DFT results

LaGa2Ge2 (I4/mmm) | DFT-r2SCAN | mean Bader charge on lanthanum atoms 1.56 e | mean Bader charge on gallium atoms -0.08 e | mean Bader charge on germanium atoms -0.70 e
HfTi2Ni3PdAs4 (Pm) | DFT-r2SCAN | mean Bader charge on hafnium atoms 1.70 e | mean Bader charge on titanium atoms 1.45 e | mean Bader charge on nickel atoms -0.17 e | mean Bader charge on palladium atoms -0.55 e | mean Bader charge on arsenic atoms -0.89 e
K2NaTcO4 (I-4) | DFT-r2SCAN | mean Bader charge on potassium atoms 0.84 e | mean Bader charge on sodium atoms 0.88 e | mean Bader charge on technetium atoms 1.98 e | mean Bader charge on oxygen atoms -1.14 e
BaAg2Se2 (P-3m1) | r²SCAN+rVV10 | mean Bader charge on silver atoms 0.27 e | mean Bader charge on barium atoms 1.40 e | mean Bader charge on selenium atoms -0.97 e
C9H9ClN2O2 (P-1) | r²SCAN+rVV10 | mean Bader charge on carbon atoms 0.50 e | mean Bader charge on hydrogen atoms 0.07 e | mean Bader charge on oxygen atoms -1.19 e | mean Bader charge on nitrogen atoms -1.29 e | mean Bader charge on chlorine atoms -0.22 e
Ca2BN (C2/m) | r²SCAN+rVV10 | mean Bader charge on calcium atoms 1.26 e | mean Bader charge on boron atoms 0.04 e | mean Bader charge on nitrogen atoms -2.23 e
Zn3Ga2Cr12S24 (I-4m2) | DFT-r2SCAN | mean Bader charge on zinc atoms 0.98 e | mean Bader charge on gallium atoms 1.34 e | mean Bader charge on chromium atoms 1.42 e | mean Bader charge on sulfur atoms -0.94 e
Sc4Ni2Ga5 (P2/m) | DFT-r2SCAN | mean Bader charge on scandium atoms 1.49 e | mean Bader charge on nickel atoms -1.17 e | mean Bader charge on gallium atoms -0.73 e
ZrTi3Pd12 (P4/mmm) | DFT-r2SCAN | mean Bader charge on zirconium atoms 1.81 e | mean Bader charge on titanium atoms 1.58 e | mean Bader charge on palladium atoms -0.54 e
CsCuH2 (R-3m) | DFT-r2SCAN | mean Bader charge on cesium atoms 0.73 e | mean Bader charge on copper atoms 0.25 e | mean Bader charge on hydrogen atoms -0.49 e
RbTlHg2Se4 (I222) | r²SCAN+rVV10 | mean Bader charge on rubidium atoms 0.82 e | mean Bader charge on thallium atoms 0.75 e | mean Bader charge on mercury atoms 0.36 e | mean Bader charge on selenium atoms -0.57 e
La2Ni3AuSi4 (P-4m2) | DFT-r2SCAN | mean Bader charge on lanthanum atoms 1.53 e | mean Bader charge on nickel atoms -0.58 e | mean Bader charge on gold atoms -1.16 e | mean Bader charge on silicon atoms -0.04 e